Ba3SiO5 (I4/mcm), Pt substituting for Si, 1 in 4; AM05; net magnetic moment of the simulation cell (spin only) 2.003 Bohr magnetons; largest single-site spin moment (m<sub>max</sub>) 0.757 Bohr magnetons
W<sub>3</sub>Ta<sub>3</sub>C<sub>2</sub>N<sub>4</sub> (P3m1); HSE06 hybrid DFT; electronic density of states near the Fermi level (within about 0.4 eV) 0.131 states/eV per atom
SiCo3Ge2 (P6/mmm); PET-OMat-S (machine-learned potential); atomic volume 13.5 Å^3/atom
Cu<sub>4</sub>Pd<sub>4</sub>Mn (I4/mmm), (110) surface plane, 11.1 Å thick layer; DFT (PBEsol); surface energy σ 1.76 J m⁻²
Co<sub>4</sub>NbZr<sub>2</sub>Ge<sub>4</sub> (Imm2); SG4 (remark: doubtful: it includes the strain energy of another functional's geometry); mixing enthalpy with respect to Immm Nb<sub>3</sub>Co<sub>4</sub>Ge<sub>4</sub> and Immm Zr<sub>3</sub>Co<sub>4</sub>Ge<sub>4</sub> -10.91 meV/atom
Cu<sub>4</sub>Ti<sub>3</sub>Si<sub>2</sub> (P-62m), point defect V<sub>Ti</sub><sup>×</sup>, 27-atom simulation cell, with respect to the elemental phases; vdW-DF2 (remark: doubtful: it includes the strain energy of another functional's geometry); formation energy 1.75 eV
AlZn<sub>4</sub>Pd<sub>5</sub> (P4/mmm), (110) surface plane, 4.4 Å thick layer; BEEF-vdW; WF 4.71 eV
BiYO<sub>3</sub> (C2/c), point defect Pb<sub>Bi</sub>, on 1 of 8 sublattice sites; PET-OMat-S (machine-learned potential); substitution energy 0.76 eV